{"compound": "amorphous Ga-Zn oxide (Ga:Zn = 5:1)", "system": "O atom (bonded to 3 Ga; 3.08 Å from the defect) at interstitial H (charge -1; as H on metal; nearest metals Ga at 1.6 Å, Ga at 2.1 Å, Ga at 2.5 Å, Ga at 3.0 Å and Ga at 3.7 Å)", "method": "HSE06 on r²SCAN geometries", "remark": "such values missed their lab check; a learned potential made the glass; usually not the lowest form at this charge; includes a lasting rearrangement of the glass", "C_Q (e²qQ/h) of ¹⁷O [MHz]": 6.10}
{"compound": "a-InZnO (In:Zn = 2:1)", "system": "O atom (bonded to 2 In and 1 Zn at 1.87 to 2.13 Å), defect-free, quenched sample 3", "method": "LAK on r²SCAN geometries", "remark": "such values missed their lab check; a learned potential made the glass", "C_Q (e²qQ/h) of ¹⁷O [MHz]": 4.05}
{"compound": "a-GaZnO (Ga:Zn = 1:5)", "system": "O atom (bonded to 4 Zn; 2.58 Å from the defect) at interstitial H (charge -1; as H on metal; nearest metals Zn at 1.8 Å, Zn at 1.8 Å, Zn at 2.6 Å, Zn at 2.8 Å and Zn at 2.8 Å)", "method": "LAK on r²SCAN geometries", "remark": "such values missed their lab check; a learned potential made the glass; usually not the lowest form at this charge", "C_Q (e²qQ/h) of ¹⁷O [MHz]": -2.04}
{"compound": "a-GaZnO (Ga:Zn = 1:1)", "system": "O atom (bonded to 3 Ga; 2.88 Å from the defect) at an O vacancy holding two H (charge +2; as one H on metal and a hydroxyl; the missing O was bonded to 2 Ga and 1 Zn; nearest metals Ga at 1.8 Å, Zn at 2.2 Å, Ga at 2.9 Å, Zn at 3.1 Å and Ga at 3.2 Å)", "method": "HSE06 on r²SCAN geometries", "remark": "such values missed their lab check; a learned potential made the glass", "C_Q (e²qQ/h) of ¹⁷O [MHz]": 5.78}
{"compound": "In-Ga-Zn oxide (amorphous, 5:1:3 metal atomic ratio)", "system": "O atom (bonded to 2 In and 2 Zn; 3.68 Å from the defect) (the higher in coupling of 2 such) at interstitial H (charge -1; as a hydroxyl; nearest metals Zn at 2.5 Å, Zn at 2.8 Å, In at 2.8 Å, In at 2.8 Å and Zn at 2.8 Å)", "method": "LAK on r²SCAN geometries", "remark": "such values missed their lab check; a learned potential made the glass; it may ionize in a larger cell; metals trap two of the electrons, and in HSE06 such forms are almost never as stable as charge +1; includes a lasting rearrangement of the glass; the sign means little, as η is near 1", "C_Q (e²qQ/h) of ¹⁷O [MHz]": 2.27}
{"compound": "In-Ga-Zn oxide (amorphous, 2:1:3 metal atomic ratio)", "system": "O atom (bonded to 2 In and 2 Zn; 2.61 Å from the defect) at an O vacancy holding one H (charge +1; as H on metal; the missing O was bonded to 3 In and 1 Zn; nearest metals In at 2.0 Å, In at 2.1 Å, Zn at 2.5 Å, In at 2.6 Å and Zn at 3.2 Å)", "method": "LAK on r²SCAN geometries", "remark": "such values missed their lab check; a learned potential made the glass; the sign means little, as η is near 1", "C_Q (e²qQ/h) of ¹⁷O [MHz]": -2.80}
{"compound": "In-Ga-Zn oxide (amorphous, 2:1:2 metal atomic ratio)", "system": "O atom (bonded to 1 In and 3 Zn; 3.07 Å from the defect) at an O vacancy with one H 3.2 Å away (charge -1; as H on metal; the missing O was bonded to 1 In, 1 Ga and 2 Zn; the metals nearest to the vacant site are Ga at 1.5 Å, In at 1.9 Å, Zn at 2.2 Å, In at 3.0 Å and In at 3.6 Å)", "method": "r²SCAN", "remark": "such values missed their lab check; a learned potential made the glass; metals trap two of the electrons, and in HSE06 such forms are almost never as stable as charge +1", "C_Q (e²qQ/h) of ¹⁷O [MHz]": -1.54, "asymmetry η_Q of the quadrupole coupling tensor": 0.67}
{"compound": "In-Ga-Zn oxide (amorphous, 1:4:1 metal atomic ratio)", "system": "O atom (bonded to 2 Ga and 1 Zn; 2.81 Å from the defect) at interstitial H (charge +1; as a hydroxyl; nearest metals Ga at 2.3 Å, Ga at 2.4 Å, Ga at 2.7 Å, Ga at 3.0 Å and Ga at 3.0 Å)", "method": "LAK on r²SCAN geometries", "remark": "such values missed their lab check; a learned potential made the glass", "C_Q (e²qQ/h) of ¹⁷O [MHz]": 3.78}
{"compound": "a-GaZnO (Ga:Zn = 1:2)", "system": "O atom (bonded to 2 Ga and 1 Zn; 3.70 Å from the defect) at an O vacancy holding two H (charge +2; as one H on metal and a hydroxyl; the missing O was bonded to 1 Ga and 3 Zn; nearest metals Zn at 1.7 Å, Zn at 2.0 Å, Zn at 2.9 Å, Ga at 3.0 Å and Zn at 3.1 Å)", "method": "HSE06 on r²SCAN geometries", "remark": "such values missed their lab check; a learned potential made the glass; includes a lasting rearrangement of the glass", "C_Q (e²qQ/h) of ¹⁷O [MHz]": 5.26}
{"compound": "a-InGaO (In:Ga = 1:1)", "system": "O atom (bonded to 2 In and 1 Ga; 2.44 Å from the defect) at interstitial H (charge +1; as a hydroxyl; nearest metals In at 2.5 Å, In at 2.6 Å, In at 2.7 Å, Ga at 2.8 Å and Ga at 2.8 Å)", "method": "r²SCAN", "remark": "such values missed their lab check; a learned potential made the glass; includes a lasting rearrangement of the glass", "C_Q (e²qQ/h) of ¹⁷O [MHz]": 4.07, "asymmetry η_Q of the quadrupole coupling tensor": 0.75}
{"compound": "amorphous In-Ga-Zn oxide (In:Ga:Zn = 3:1:2)", "system": "O atom (bonded to 1 In, 1 Ga and 1 Zn; 2.73 Å from the defect) at an O vacancy (charge 0; the missing O was bonded to 3 In and 1 Ga; nearest metals In at 1.9 Å, In at 2.1 Å, In at 2.3 Å, Ga at 2.9 Å and Zn at 3.3 Å)", "method": "HSE06 on r²SCAN geometries", "remark": "such values missed their lab check; a learned potential made the glass", "C_Q (e²qQ/h) of ¹⁷O [MHz]": 4.43}
{"compound": "amorphous Ga2O3", "system": "O atom (bonded to 3 Ga at 1.85 to 1.99 Å), defect-free, quenched sample 7", "method": "r²SCAN with semicore states", "remark": "such values missed their lab check; a learned potential made the glass", "C_Q (e²qQ/h) of ¹⁷O [MHz]": 5.07}
{"compound": "amorphous InGaZnO4", "system": "O atom (bonded to 2 Ga and 1 Zn; 3.83 Å from the defect) at an O vacancy holding one H (charge -1; as H on metal; the missing O was bonded to 2 In, 1 Ga and 1 Zn; nearest metals In at 1.8 Å, Zn at 1.9 Å, Ga at 2.3 Å, In at 2.6 Å and Zn at 3.0 Å)", "method": "LAK on r²SCAN geometries", "remark": "such values missed their lab check; a learned potential made the glass; it may ionize in a larger cell; metals trap two of the electrons, and in HSE06 such forms are almost never as stable as charge +1", "C_Q (e²qQ/h) of ¹⁷O [MHz]": 5.38}
{"compound": "In-Ga-Zn oxide (amorphous, 2:3:1 metal atomic ratio)", "system": "O atom (bonded to 2 In and 1 Ga; 2.87 Å from the defect) at an O vacancy (charge +2; the missing O was bonded to 1 In, 2 Ga and 1 Zn; nearest metals Zn at 2.2 Å, Ga at 2.3 Å, Ga at 2.3 Å, In at 2.5 Å and Ga at 3.3 Å)", "method": "r²SCAN", "remark": "such values missed their lab check; a learned potential made the glass; includes a lasting rearrangement of the glass", "C_Q (e²qQ/h) of ¹⁷O [MHz]": 4.48, "asymmetry η_Q of the quadrupole coupling tensor": 0.49}
{"compound": "a-InGaO (In:Ga = 1:2)", "system": "O atom (bonded to 3 Ga; 2.48 Å from the defect) at interstitial H (charge +1; as a hydroxyl; nearest metals Ga at 2.3 Å, Ga at 2.4 Å, In at 2.8 Å, Ga at 3.0 Å and Ga at 3.0 Å)", "method": "r²SCAN", "remark": "such values missed their lab check; a learned potential made the glass; the sign means little, as η is near 1", "C_Q (e²qQ/h) of ¹⁷O [MHz]": 5.20, "asymmetry η_Q of the quadrupole coupling tensor": 0.96}
{"compound": "a-InZnO (In:Zn = 5:1)", "system": "O atom (bonded to 3 In and 1 Zn; 3.40 Å from the defect) at an O vacancy holding two H (charge +2; as one H on metal and a hydroxyl; the missing O was bonded to 3 In; nearest metals In at 1.9 Å, In at 2.2 Å, In at 2.7 Å, In at 3.1 Å and In at 3.3 Å)", "method": "LAK on r²SCAN geometries", "remark": "such values missed their lab check; a learned potential made the glass", "C_Q (e²qQ/h) of ¹⁷O [MHz]": -2.04}